DFT results

Ti6Ga2C (Fm-3m) / MACE-MPA-0 (machine-learned potential) (remark: without LO-TO splitting) / maximum zone-center phonon frequency (no LO-TO splitting) 518 cm⁻¹